First-principles data

Compound, Symmetry, Method, Result
triclinic CdGe₂O₅, "P1̄, No. 2", "HSE06, on the structure from r2SCAN+rVV10, of the electrons alone, at long wavelengths", birefringence in HSE06 0.055; refractive index in HSE06 1.922
orthorhombic HfTi₂Ge, "Cmcm, No. 63", r2SCAN meta-GGA, logarithmic mean energy of the phonons that couple in r2SCAN 14.8 meV; London penetration depth without defects in r2SCAN 72 nm; coherence length without defects 1228 nm; product of λ and the phonons' mean square energy in r2SCAN 146 meV²
cubic PuIn₃, "Pm3̄m, No. 221", r2SCAN meta-GGA, largest atomic moment 5.30 μB; magnetisation 0.00 T; size of the spin polarisation at Fermi level 0.00 %; lead of parallel spins over the best other order -97 meV per magnetic atom
trigonal MgGa₂H₂F₆, "P3̄m1, No. 164", HSE06 hybrid DFT, theoretical least direct gap 7.82 eV